{"compound": "Ba2BeAs2", "space_group": "Cmc21", "method": "r2SCAN+SOC", "density of states within about 0.4 eV of the Fermi level [states/eV per atom]": 0.109}
{"compound": "WPd2Ag", "space_group": "P4/mmm", "method": "EAM (force field)", "remark": "without LO-TO splitting", "highest zone-center phonon [cm⁻¹]": 187}
{"compound": "BaSr3Mg2As4", "space_group": "Cm", "system": "fixed BaSr3Mg2P4 cell", "method": "GW (G0W0 from r2SCAN)", "theoretical band gap [eV]": 1.86}
{"compound": "SbP3O4F4", "space_group": "P1", "method": "rVV10", "remark": "without LO-TO splitting", "highest zone-center phonon [cm⁻¹]": 915}
{"compound": "MgCu2HfTe4", "space_group": "I-42m", "system": "-2% biaxial strain in the (001) plane", "method": "r²SCAN", "strain normal to the (001) plane [%]": 2.529}
{"compound": "CsCuSe", "space_group": "Cmcm", "system": "+1.2% [100] uniaxial strain", "method": "PBEsol", "energy relative to the unstrained cell [meV/atom]": 0.282, "uniaxial stress, positive in tension [GPa]": 0.214}
{"compound": "TiNbAl2", "space_group": "Pmn21", "method": "r²SCAN", "mean distance from Nb to its 12 nearest neighbours [Å]": 2.869}
{"compound": "Sr2MgSe3", "space_group": "P-3m1", "method": "GLLB-SC", "hole mass (harmonic mean over directions) [m_e]": 0.518}
{"compound": "wurtzite zinc oxide", "space_group": "P63mc", "system": "biaxial ε_∥ = -2.4%, (10-10) plane", "method": "MACE-MPA-0 (machine-learned potential)", "energy relative to the unstrained cell [meV/atom]": 7.929, "mean in-plane stress, positive in tension [GPa]": -4.216}
{"compound": "MnCo2Al", "space_group": "Fm-3m", "system": "biaxial ε_∥ = -1.2%, (111) plane", "method": "CHGNet 0.3.0 (machine-learned potential)", "energy relative to the unstrained cell [meV/atom]": 3.389, "mean in-plane stress, positive in tension [GPa]": -3.895}
{"compound": "Ba3PCl3", "space_group": "Pm-3m", "method": "PBEsol", "volume [Å³ per atom]": 36.0}
{"compound": "Ta6MoRh", "space_group": "Cmmm", "system": "on the lattice of V6MoRh", "method": "r2SCAN+SOC", "density of states within about 0.2 eV of the Fermi level [states/eV per atom]": 0.435}
{"compound": "GeTiO4", "space_group": "Cmmm", "system": "fixed GeSiO4 cell", "method": "PBEsol", "lowest optical phonon at the zone centre (negative if imaginary) [cm⁻¹]": -134.8}
{"compound": "MoAl", "space_group": "P63/mmc", "method": "PBEsol", "density of states within about 0.2 eV of the Fermi level [states/eV per atom]": 0.655, "mean Fermi velocity [10⁵ m/s]": 5.877, "Drude plasma energy (mean over directions) [eV]": 6.550, "Drude plasma energy (in the basal plane) [eV]": 6.431, "Drude plasma energy (along c) [eV]": 6.781, "resistivity times mean free path, ρλ (mean over directions) [10⁻¹⁶ Ω m²]": 7.209}
{"compound": "Y3Ge2", "space_group": "R-3m", "method": "HSEsol", "density of states within about 0.2 eV of the Fermi level [states/eV per atom]": 0.841}
{"compound": "ZrTi3Si2Ge2", "space_group": "Pm", "method": "r²SCAN", "formation energy [eV per atom]": -0.73}